Calculated properties

Within r2SCAN with HSE06 band edges, a TiGe2/GaN(10-10) Schottky contact (remark: this method failed its lab check) is found to have a Schottky barrier height for electrons of 0.33 eV and a Schottky barrier height for holes of 2.83 eV.

Within r2SCAN+rVV10, a film of P6/mmm CoSn(10-10) on Pm-3m SrTiO3(110) (remark: this method failed a lab check: work of separation) is found to have a work of interfacial separation of 1.06 J m-2.

a film of Pnnm NiSb2(010) on Fm-3m DyH2(111) was studied in r2SCAN+rVV10, where its work of interfacial separation equals 1.61 J m-2, its minimum interfacial distance equals 2.73 Å and its work function difference (NiSb2 minus DyH2) equals 1.69 eV.

Within r2SCAN+rVV10 with HSE06 band edges, I-42m Ag2ZnSnS4(110) with a Pmn21 Cu2HgSiS4(010) overlayer is found to have a valence band offset of Cu2HgSiS4 with respect to Ag2ZnSnS4 of 0.31 eV and a conduction band offset of Cu2HgSiS4 with respect to Ag2ZnSnS4 of 0.62 eV.

I4/mmm Ba2SnO4(001) with a Fd-3m CoAl2O4(100) overlayer was studied in r2SCAN+rVV10 with HSE06 band edges, where its valence band offset of CoAl2O4 with respect to Ba2SnO4 equals -1.03 eV and its conduction band offset of CoAl2O4 with respect to Ba2SnO4 equals -0.37 eV.

Within r2SCAN+rVV10 with HSE06 band edges, P63mc CdSe(0001)A with a R-3 MgTiO3(0001) overlayer is found to have a valence band offset of MgTiO3 with respect to CdSe of -2.86 eV and a conduction band offset of MgTiO3 with respect to CdSe of 0.95 eV.

Within r2SCAN+rVV10 with HSE06 band edges, monolayer SnS2 on Ru(11-20) (remark: the sheet didn't stay whole; this method failed a lab check: a barrier's change between two contacts, against spectra) is found to have a Schottky barrier height for electrons of 0.617 eV and a Schottky barrier height for holes of 1.847 eV.

the amorphous Ta0.7Hf0.3O2.35/GaN insulator-semiconductor interface was studied in dielectric-dependent PBE0 (remark: a learned potential made the glass), where its computed electronic band gap of the insulating layer equals 5.745 eV.

a film of P42/nmc HfO2(001) on Pnma SrRuO3(101) was studied in r2SCAN+rVV10 (remark: this method missed its lab check), where its out-of-plane electronic dielectric constant of the film equals 4.44.

Within r²SCAN, La5Si3 on CdSe(000-1) is found to have a γ_int of -2.11 J m-2.

Within r2SCAN+rVV10, a film of P63/mcm Nb5N6(0001) on Pnnm OsAs2(010) is found to have a minimum interfacial distance of 2.57 Å and a dipole potential step across the interface of -1.47 eV.

Cu2WS4 on HfNBr was studied in r2SCAN+rVV10, where its E_b equals 12.38 meV/Å², its interlayer spacing equals 3.40 Å and its interlayer dipole step equals 0.048 eV.

Within r2SCAN+rVV10, a film of F-43m BN(110) on Fm-3m Ag(110) (remark: an idealized interface; this method failed its lab check) is found to have an inverse interface capacitance with both electronic and lattice screening of -2.3 m²/F and a relaxed-ion equivalent oxide thickness change ΔEOT of -0.8 Å.

Within r2SCAN+rVV10 with HSE06 band edges, a WTeS/HfSeS van der Waals heterostructure (remark: this method failed a lab check: barrier for holes) is found to have a valence band offset of HfSeS with respect to WTeS of -0.102 eV.

an IrGe/β-Ga2O3(100) Schottky contact was studied in r²SCAN, where its γ_int equals 1.60 J m-2.

amorphous Hf0.9Al0.1O1.95 on 4H-SiC was studied in r2SCAN with hybrid band edges (remark: a learned potential made the glass), where its valence band offset of 4H-SiC with respect to Hf0.9Al0.1O1.95 equals 2.279 eV.

an ErSb/3C-SiC(001) Schottky contact was studied in r²SCAN, where its γ_int equals 2.06 J m-2.

the amorphous MgO0.86N0.1/SiGe insulator-semiconductor interface was studied in r²SCAN (remark: a learned potential made the glass; this method failed its lab check), where its gate dielectric density equals 2.930 g/cm3 and its high-frequency dielectric constant of the insulator equals 3.139.

Within r2SCAN with hybrid band edges, amorphous GaScO3 on InAs (remark: a learned potential made the glass; this method failed its lab check) is found to have a conduction band offset of GaScO3 with respect to InAs of 2.528 eV and a valence band offset of InAs with respect to GaScO3 of 2.666 eV.

a film of Pm-3m Ni3Ge(100) on P63mc ZnO(10-10) was studied in r2SCAN+rVV10 (remark: this method failed a lab check: work of separation), where its work of interfacial separation equals 2.27 J m-2.

Within r2SCAN+rVV10 with HSE06 band edges, Cu3Au(111) on NaTaO3(120) (orthorhombic perovskite structure) is found to have a Schottky barrier height for electrons of 0.25 eV.

Within r2SCAN with HSE06 band edges, a PdSi/AlGaSb2(110) Schottky contact (remark: this method failed a lab check: a barrier's change between two contacts on one III–V crystal; this method failed a lab check: a barrier's change between two nitrides or other such compounds on Si or Ge) is found to have a Schottky barrier height for electrons of 0.48 eV and a Schottky barrier height for holes of 0.37 eV.

a V3Rh/InP(110) Schottky contact was studied in r²SCAN, where its γ_int equals 0.71 J m-2.

Within r²SCAN, the amorphous ZrO2–crystalline OsRu interface (remark: a learned potential made the glass; this method failed its lab check) is found to have an eWF of 4.670 eV.